DFT results

r2SCAN+rVV10 predicts that the (10-1) surface of K2AuAsS4 (P21/m) has an ionization potential of 4.55 eV. r²SCAN predicts that the (010) surface plane of orthorhombic Ti2SrO5 (Cmcm, #63) has an ionization potential of 6.13 eV. r2SCAN+rVV10 gives the (100) surface of La2Bi12O14(TeO3)4TeSe2 (Fmm2) an ionization potential of 4.00 eV. r²SCAN predicts that the (114) surface plane of tetragonal Al2Ga2Sb3As (P-4m2, #115) has an ionization potential of 4.98 eV. r²SCAN predicts that the (11-20) surface plane of rhombohedral AlIr2ReY4CaH24 (R3m, #160) has an ionization potential of 4.44 eV. r²SCAN gives the (10-18) surface of BeGa2ThN4 (P3121) an ionization potential of 4.33 eV. r²SCAN gives the (0001) surface of CaTa2O6 (P-31m) an ionization potential of 5.92 eV. r2SCAN+rVV10 gives the (102) surface of MgGa2SiAs4 (I-42m) an ionization potential of 5.32 eV. r2SCAN+rVV10 gives the (120) surface plane of tetragonal Be4MgSe5 (I-4, #82) an ionization potential of 6.26 eV. r2SCAN+rVV10 gives the (01-12) surface plane of rhombohedral LuTmO3 (R-3, #148) (remark: 4f levels left out) an ionization potential of 4.91 eV. r²SCAN gives the (100) surface plane of orthorhombic AlIrOsSi3 (Aea2, #41) an ionization potential of 4.25 eV. r²SCAN gives the (100) surface of Zn3TiGe2N6 (Pna21) an ionization potential of 5.75 eV.